DFT results

crystal & system & method & remark & log10 of the uptake rate on W(110) over that on SiO2 (250 °C) & log10 of the uptake rate on W(110) over that on SiO2 (400 °C) & log10 of the uptake rate on W(110) over that on SiO2 (550 °C) \\
\hline
bare W(110) surface relative to amorphous SiO$_{2}$ with 4.1 OH nm⁻² & initial uptake of MoOCl4 after the inhibitor aniline (100 Pa; a layer with a one-molecule gap in each cell wherever it stays), precursor at 10 Pa & transition-state theory on rev-vdW-DF2//r2SCAN+rVV10 (no better than guessing on published processes) & this method missed its lab check on sticking probabilities; first steps on ideal surfaces, not a film's selectivity; one patch of a glass that a learned potential made; the slab has a lower form; this approach missed its lab check on selectivity; uptake on W(110) may be too high & 2.3 & 2.9 & 3.2 \\